First-principles data

Compound & Space group & Case & Theory & Result \\
\hline
4H-silicon carbide & - & Be on the Si site adjacent to vanadium on the Si site, 4H, charge 0, S=1/2, h-site and k-site Si, nearly C1-symmetric & PBEsol on HSE06 geometries & net spin magnetization summed over all Be sites 0.06 electrons; net spin magnetization summed over all C sites 0.86 electrons; net spin magnetization summed over all Si sites 0.07 electrons; net spin magnetization summed over all V sites 0.01 electrons \\
monoclinic gallium oxide & - & Be on the Ga site adjacent to Li on the Ga site, S = 1/2 center of charge -2 and roughly C1 symmetry, on one Ga site coordinated by 4 O at 1.84 Å on average and another by 6 O at 2.00 Å on average & DD-PBE0 on HSE06 geometries & net spin magnetization summed over all Be sites -0.01 electrons; net spin magnetization summed over all Ga sites -0.01 electrons; net spin magnetization summed over all Li sites 0.00 electrons; net spin magnetization summed over all O sites 1.02 electrons \\
wurtzite gallium nitride & No. 186 & Be on the Ga site adjacent to Ca on the Ga site, charge state -1, total spin 1/2, approximate point group C1 & r²SCAN on HSE06 geometries & net spin magnetization summed over all Be sites -0.01 electrons; net spin magnetization summed over all Ca sites 0.04 electrons; net spin magnetization summed over all Ga sites -0.01 electrons; net spin magnetization summed over all N sites 0.97 electrons \\
carbon & No. 227 & substitutional Be atom adjacent to a substitutional Sn atom, Q = +1, S = 1/2, point group ~Cs & DD-PBE0 on HSE06 geometries & net spin magnetization summed over all Be sites 0.02 electrons; net spin magnetization summed over all C sites 0.96 electrons; net spin magnetization summed over all Sn sites 0.02 electrons \\